At the r2SCAN level, beta′-molybdic anhydride (010) shows a surface energy of 0.29 J m⁻².

At the r2SCAN level, Zr6GeSb (space group P-4) shows a bulk modulus B of 113 GPa.